First-principles data

* ordered Ge0.25Si0.75C (Pmm2), P = 2 GPa: DFT (LDA) DOS near E_F (about ±0.2 eV) 0.180 states/eV per atom
* MoSSe (P6_3mc): PBE+D3(BJ) D_calc 6.221 g/cm^3, average nearest-neighbor distance 2.444 Å